First-principles data

Mg2Ag8Zn (space group Imm2)
functional: DFT-r2SCAN
unscreened plasma energy of the conduction electrons: 7.29 eV
minimum unscreened ħω_p over polarizations: 7.08 eV
lowest plasmon frequency: 7.19 eV
plasmonic FOM (−Re ε/Im ε) at 633 nm: 3.6
solar absorptance of an opaque sample: 14 %
luminous transmittance of a 10 nm thick film: 44 %

ZrPdZn11 (space group C2/m)
functional: DFT-r2SCAN
unscreened plasma energy of the conduction electrons: 5.03 eV
minimum unscreened ħω_p over polarizations: 4.40 eV
lowest plasmon frequency: 12.99 eV
plasmonic FOM (−Re ε/Im ε) at 633 nm: 0.15
solar absorptance of an opaque sample: 36 %
luminous transmittance of a 10 nm thick film: 23 %

SrRh3Ge2 (space group No. 74)
functional: DFT-r2SCAN
unscreened plasma energy of the conduction electrons: 4.07 eV
minimum unscreened ħω_p over polarizations: 2.13 eV
lowest plasmon frequency: 16.10 eV
plasmonic FOM (−Re ε/Im ε) at 633 nm: 0.06
solar absorptance of an opaque sample: 44 %
luminous transmittance of a 10 nm thick film: 28 %

HoPdZn (space group No. 189)
functional: DFT-r2SCAN
unscreened plasma energy of the conduction electrons: 3.92 eV
minimum unscreened ħω_p over polarizations: 3.33 eV
lowest plasmon frequency: 12.87 eV
plasmonic FOM (−Re ε/Im ε) at 633 nm: 0.63
solar absorptance of an opaque sample: 36 %
luminous transmittance of a 10 nm thick film: 37 %

Y5Rh4In (space group No. 123)
functional: DFT-r2SCAN
unscreened plasma energy of the conduction electrons: 3.92 eV
minimum unscreened ħω_p over polarizations: 3.87 eV
lowest plasmon frequency: 11.46 eV
plasmonic FOM (−Re ε/Im ε) at 633 nm: 0.21
solar absorptance of an opaque sample: 42 %
luminous transmittance of a 10 nm thick film: 39 %

V3W (space group No. 123)
functional: DFT-r2SCAN
unscreened plasma energy of the conduction electrons: 5.86 eV
minimum unscreened ħω_p over polarizations: 5.43 eV
lowest plasmon frequency: 11.74 eV
solar absorptance of an opaque sample: 36 %
luminous transmittance of a 10 nm thick film: 19 %
hyperbolic bandwidth: 0.00 eV

TlMnTeO6 (space group P312)
functional: DFT-r2SCAN
unscreened plasma energy of the conduction electrons: 1.75 eV
minimum unscreened ħω_p over polarizations: 1.54 eV
lowest plasmon frequency: 0.77 eV
interband transition threshold: 1.10 eV
width of the transparent region above the plasmon frequency: 0.34 eV
solar absorptance of an opaque sample: 78 %

InZrS2 (space group No. 156)
functional: r²SCAN+rVV10
unscreened plasma energy of the conduction electrons: 4.24 eV
minimum unscreened ħω_p over polarizations: 1.83 eV
lowest plasmon frequency: 8.62 eV
solar absorptance of an opaque sample: 53 %
luminous transmittance of a 10 nm thick film: 50 %
hyperbolic bandwidth: 0.45 eV

SrNi6As2 (space group No. 123)
functional: DFT-r2SCAN
unscreened plasma energy of the conduction electrons: 3.36 eV
minimum unscreened ħω_p over polarizations: 2.87 eV
lowest plasmon frequency: 14.35 eV
plasmonic FOM (−Re ε/Im ε) at 633 nm: 0.53
solar absorptance of an opaque sample: 39 %
luminous transmittance of a 10 nm thick film: 35 %

W2RhIr2B5 (space group No. 44)
functional: DFT-r2SCAN
unscreened plasma energy of the conduction electrons: 4.12 eV
minimum unscreened ħω_p over polarizations: 3.33 eV
solar absorptance of an opaque sample: 43 %
luminous transmittance of a 10 nm thick film: 20 %
hyperbolic bandwidth: 0.00 eV
mean imaginary part of the interband dielectric function from 800 to 2500 nm: 38

ScHf3 (space group No. 25)
functional: DFT-r2SCAN
unscreened plasma energy of the conduction electrons: 3.25 eV
minimum unscreened ħω_p over polarizations: 2.64 eV
lowest plasmon frequency: 7.43 eV
solar absorptance of an opaque sample: 44 %
luminous transmittance of a 10 nm thick film: 19 %
hyperbolic bandwidth: 0.00 eV

Ag5Au6Sb (space group No. 71)
functional: DFT-r2SCAN
unscreened plasma energy of the conduction electrons: 5.60 eV
minimum unscreened ħω_p over polarizations: 5.18 eV
plasmonic FOM (−Re ε/Im ε) at 633 nm: 1.3
solar absorptance of an opaque sample: 25 %
luminous transmittance of a 10 nm thick film: 33 %
hyperbolic bandwidth: 0.00 eV

YPtGe2 (space group No. 63)
functional: DFT-r2SCAN
unscreened plasma energy of the conduction electrons: 4.43 eV
minimum unscreened ħω_p over polarizations: 3.11 eV
lowest plasmon frequency: 16.58 eV
solar absorptance of an opaque sample: 42 %
luminous transmittance of a 10 nm thick film: 28 %
hyperbolic bandwidth: 0.00 eV

Y2ZrPd5Al2 (space group No. 127)
functional: DFT-r2SCAN
unscreened plasma energy of the conduction electrons: 3.84 eV
minimum unscreened ħω_p over polarizations: 2.97 eV
lowest plasmon frequency: 13.02 eV
plasmonic FOM (−Re ε/Im ε) at 633 nm: 0.44
solar absorptance of an opaque sample: 42 %
luminous transmittance of a 10 nm thick film: 44 %

Sc3Hf2TaN6 (space group No. 12)
functional: DFT-r2SCAN
unscreened plasma energy of the conduction electrons: 5.85 eV
minimum unscreened ħω_p over polarizations: 5.31 eV
lowest plasmon frequency: 2.71 eV
width of the transparent region above the plasmon frequency: 0.00 eV
plasmonic FOM (−Re ε/Im ε) at 633 nm: 3.6
solar absorptance of an opaque sample: 26 %

Mo2RuB2 (space group No. 58)
functional: DFT-r2SCAN
unscreened plasma energy of the conduction electrons: 3.62 eV
minimum unscreened ħω_p over polarizations: 2.91 eV
plasmonic FOM (−Re ε/Im ε) at 633 nm: 0.13
solar absorptance of an opaque sample: 36 %
luminous transmittance of a 10 nm thick film: 16 %
hyperbolic bandwidth: 0.00 eV

NbW (space group No. 227)
functional: DFT-r2SCAN
unscreened plasma energy of the conduction electrons: 7.97 eV
lowest plasmon frequency: 10.72 eV
plasmonic FOM (−Re ε/Im ε) at 633 nm: 0.11
solar absorptance of an opaque sample: 34 %
luminous transmittance of a 10 nm thick film: 19 %
mean imaginary part of the interband dielectric function from 800 to 2500 nm: 27

Ca2RhAg (space group No. 123)
functional: DFT-r2SCAN
unscreened plasma energy of the conduction electrons: 4.21 eV
minimum unscreened ħω_p over polarizations: 3.97 eV
lowest plasmon frequency: 10.45 eV
plasmonic FOM (−Re ε/Im ε) at 633 nm: 1.2
solar absorptance of an opaque sample: 30 %
luminous transmittance of a 10 nm thick film: 40 %

Sr2CaMg5 (space group No. 139)
functional: DFT-r2SCAN
unscreened plasma energy of the conduction electrons: 4.34 eV
minimum unscreened ħω_p over polarizations: 4.13 eV
lowest plasmon frequency: 9.62 eV
plasmonic FOM (−Re ε/Im ε) at 633 nm: 0.86
solar absorptance of an opaque sample: 29 %
luminous transmittance of a 10 nm thick film: 36 %

HoCuP2 (space group No. 129)
functional: DFT-r2SCAN
unscreened plasma energy of the conduction electrons: 5.27 eV
minimum unscreened ħω_p over polarizations: 1.23 eV
lowest plasmon frequency: 18.10 eV
solar absorptance of an opaque sample: 47 %
luminous transmittance of a 10 nm thick film: 37 %
hyperbolic bandwidth: 1.06 eV

Ni2NbIn (space group No. 225)
functional: DFT-r2SCAN
unscreened plasma energy of the conduction electrons: 3.79 eV
lowest plasmon frequency: 14.25 eV
solar absorptance of an opaque sample: 48 %
luminous transmittance of a 10 nm thick film: 22 %
mean imaginary part of the interband dielectric function from 800 to 2500 nm: 25

Ni9Ge2S2 (space group No. 119)
functional: DFT-r2SCAN
unscreened plasma energy of the conduction electrons: 2.72 eV
minimum unscreened ħω_p over polarizations: 1.45 eV
lowest plasmon frequency: 19.45 eV
plasmonic FOM (−Re ε/Im ε) at 633 nm: 0.56
solar absorptance of an opaque sample: 36 %
luminous transmittance of a 10 nm thick film: 26 %

Sr2Au4In3Al (space group P-4m2)
functional: DFT-r2SCAN
unscreened plasma energy of the conduction electrons: 4.99 eV
minimum unscreened ħω_p over polarizations: 3.51 eV
lowest plasmon frequency: 8.76 eV
plasmonic FOM (−Re ε/Im ε) at 633 nm: 0.67
solar absorptance of an opaque sample: 30 %
luminous transmittance of a 10 nm thick film: 28 %

NbS (space group No. 187)
functional: DFT-r2SCAN
unscreened plasma energy of the conduction electrons: 6.09 eV
minimum unscreened ħω_p over polarizations: 5.49 eV
lowest plasmon frequency: 1.83 eV
width of the transparent region above the plasmon frequency: 0.00 eV
solar absorptance of an opaque sample: 43 %
luminous transmittance of a 10 nm thick film: 34 %

AgInGa11 (space group No. 12)
functional: DFT-r2SCAN
unscreened plasma energy of the conduction electrons: 6.67 eV
minimum unscreened ħω_p over polarizations: 6.18 eV
lowest plasmon frequency: 13.16 eV
plasmonic FOM (−Re ε/Im ε) at 633 nm: 1.6
solar absorptance of an opaque sample: 14 %
luminous transmittance of a 10 nm thick film: 10 %

La2Rh4Ga3 (space group Cmce)
functional: DFT-r2SCAN
unscreened plasma energy of the conduction electrons: 2.67 eV
minimum unscreened ħω_p over polarizations: 2.36 eV
lowest plasmon frequency: 13.94 eV
solar absorptance of an opaque sample: 44 %
luminous transmittance of a 10 nm thick film: 22 %
hyperbolic bandwidth: 0.00 eV

Ba2Pd6AgB (space group No. 166)
functional: DFT-r2SCAN
unscreened plasma energy of the conduction electrons: 2.64 eV
minimum unscreened ħω_p over polarizations: 2.48 eV
solar absorptance of an opaque sample: 47 %
luminous transmittance of a 10 nm thick film: 26 %
hyperbolic bandwidth: 0.00 eV
mean imaginary part of the interband dielectric function from 800 to 2500 nm: 27

SrAgAu2Al (space group I-4m2)
functional: DFT-r2SCAN
unscreened plasma energy of the conduction electrons: 5.62 eV
minimum unscreened ħω_p over polarizations: 4.77 eV
plasmonic FOM (−Re ε/Im ε) at 633 nm: 1.3
solar absorptance of an opaque sample: 28 %
luminous transmittance of a 10 nm thick film: 34 %
hyperbolic bandwidth: 0.00 eV

Ta3NbMo8 (space group Immm)
functional: DFT-r2SCAN
unscreened plasma energy of the conduction electrons: 6.80 eV
minimum unscreened ħω_p over polarizations: 6.46 eV
lowest plasmon frequency: 10.89 eV
plasmonic FOM (−Re ε/Im ε) at 633 nm: 0.00
solar absorptance of an opaque sample: 35 %
luminous transmittance of a 10 nm thick film: 17 %

rock-salt LuBi
functional: r²SCAN+rVV10
unscreened plasma energy of the conduction electrons: 2.35 eV
lowest plasmon frequency: 13.19 eV
solar absorptance of an opaque sample: 58 %
luminous transmittance of a 10 nm thick film: 29 %
mean imaginary part of the interband dielectric function from 800 to 2500 nm: 7.9

MnPdAs (space group No. 189)
functional: DFT-r2SCAN
unscreened plasma energy of the conduction electrons: 3.42 eV
minimum unscreened ħω_p over polarizations: 3.03 eV
lowest plasmon frequency: 16.30 eV
solar absorptance of an opaque sample: 47 %
luminous transmittance of a 10 nm thick film: 32 %
hyperbolic bandwidth: 0.00 eV

Fe4Co (space group No. 12)
functional: DFT-r2SCAN
unscreened plasma energy of the conduction electrons: 6.27 eV
minimum unscreened ħω_p over polarizations: 6.18 eV
lowest plasmon frequency: 7.05 eV
plasmonic FOM (−Re ε/Im ε) at 633 nm: 0.20
solar absorptance of an opaque sample: 38 %
luminous transmittance of a 10 nm thick film: 25 %